Crystal & Symmetry & System & Functional & Result \\
\hline
SrCa$_{2}$Ga$_{2}$(100) surface & I4/mmm, no. 139 & 9.7 Å thick layer & vdW-DF & work function 1.63 eV \\
Bi$_{8}$Se$_{5}$Cl & R-3m, no. 166 & widely separated impurity pair & r2SCAN+D3(BJ) & calculated gap between filled and empty levels 0.000 eV \\
InAl$_{5}$As$_{6}$ & R3, no. 146 & - & r²SCAN & lattice constant a 7.018 Å; lattice constant c 20.00 Å \\
CrClBr2 & C2/m & - & HSE & largest spin moment on one atom 2.824 μB \\